{"compound": "pristine Mo(110)", "system": "reaction Hf(NMe2)4 → C8H23HfN4* + H* (by C-H scission; Hf(NMe2)4 = tetrakis(dimethylamido)hafnium) at a full inhibitor layer of butanal (bound by butanal → C4H7O* + ½ H2; 5.9 per nm²), in-plane cell area 1.54 nm²", "method": "r2SCAN+rVV10", "remark": "not checked against measurements; a product has no bond to the surface, and might desorb", "reaction energy with the products still adsorbed, referenced to the separated reactants [eV]": 0.53}
{"compound": "amorphous HfO2 surface with an OH density of 6.7 nm⁻²", "system": "reaction [C5H7O2]* + Hf(NEtMe)4 → NEtMe* + [C5H7O2]Hf(NEtMe)3* (Hf(NEtMe)4 = tetrakis(ethylmethylamido)hafnium) at a full inhibitor layer of acetylacetone (enol) (bound by Hacac + OH* → C5H7O2* + H2O; 3.3 per nm²), in-plane cell area 1.19 nm²", "method": "HSE06-D3(BJ)//r2SCAN+rVV10", "remark": "not checked against measurements; a product has no bond to the surface, and might desorb; one patch of a glass that a learned potential made", "reaction energy with the products still adsorbed, referenced to the separated reactants [eV]": -0.62}
{"compound": "elementary step CNC(CH3)NC* + * → CH3CNC* + CN* on Ru(10-15)", "method": "optB88-vdW//rev-vdW-DF2", "remark": "not checked against measurements", "energy of reaction with all species adsorbed separately [eV]": -0.61}
{"compound": "pristine W(110)", "system": "reaction Mo(MeCp)(CO)2(NO) → O* + C8H7MoNO2* (Mo(MeCp)(CO)2(NO) = dicarbonyl(methylcyclopentadienyl)(nitrosyl)molybdenum) at a full inhibitor layer of (dimethylamino)trimethylsilane (bound by SiMe3(NMe2) → SiC5H14N* + ½ H2; 2.0 per nm²), less one molecule per cell,, in-plane cell area 1.48 nm²", "method": "r2SCAN+rVV10", "remark": "not checked against measurements", "reaction energy with the products still adsorbed, referenced to the separated reactants [eV]": -8.36}
{"compound": "elementary step SiH3N(C(CH3)(NCH3))(CH3)* → SiH3* + Me-amd* on the silicon-terminated (111) surface of CoSi2", "system": "Me-amd: N,N'-dimethylacetamidinate", "method": "rev-vdW-DF2", "remark": "not checked against measurements", "energy of reaction with all species adsorbed separately [eV]": -1.04}
{"compound": "amorphous SiO2 with 4.1 OH per nm², carrying the product of O-H* + Ru(EtCp)(dmpd) → O-Ru(EtCp)* + Hdmpd", "system": "reaction Ru(EtCp)* + H2 → RuH* + EtCpH, in-plane cell area 1.45 nm²", "method": "r2SCAN+rVV10", "remark": "not checked against measurements; a structure isn't fully relaxed; one patch of a glass that a learned potential made; the precursor's own reaction is doubtful; the reference surface isn't in its lowest form; the reference surface relaxed to a lower form; the slab has a lower form", "net reaction energy with reactants and products at infinite separation [eV]": 3.79, "desorption energy E_des of the gas-phase product [eV]": 3.89}
{"compound": "fluorinated monoclinic ZrO2(-111), with 18.0 F per nm²", "system": "etch step *ZrF5 + HF(g) → *ZrF5-F + H (on 1 O) (HF splitting its H-F bond), A_cell = 1.33 nm²", "method": "r2SCAN+rVV10", "remark": "not checked against measurements; a surface atom is also pulled from its site; the surface is metastable, as it has a lower form", "ΔE_rxn from isolated reactants to product [eV]": 0.54}
{"compound": "elementary step CH2C(CH)O* + * → CHCO* + CH2* on Cu(111)", "method": "r2SCAN+rVV10//rev-vdW-DF2", "remark": "not checked against measurements", "energy of reaction with all species adsorbed separately [eV]": 0.57}